Computed values

[PBEsol+DMFT] cuprous chromite [No. 63], under an applied pressure of 1.5 GPa: maximum long-time d-shell magnetic moment in the paramagnetic phase = 2.885 μ_B, largest instantaneous d-electron local moment = 3.036 μ_B
[PBEsol+DMFT] FeRh2In [No. 123], under an applied pressure of 3 GPa: maximum long-time d-shell magnetic moment in the paramagnetic phase = 2.995 μ_B, largest instantaneous d-electron local moment = 3.122 μ_B
[PBEsol+DMFT] NbPtSi2 [No. 129]: maximum long-time d-shell magnetic moment in the paramagnetic phase = 0.102 μ_B, largest instantaneous d-electron local moment = 1.724 μ_B, mass enhancement m*/m = 1.069
[PBEsol+DMFT] Cr3Si-type Mo3Sn: maximum long-time d-shell magnetic moment in the paramagnetic phase = 0.074 μ_B, largest instantaneous d-electron local moment = 1.768 μ_B, mass enhancement m*/m = 1.119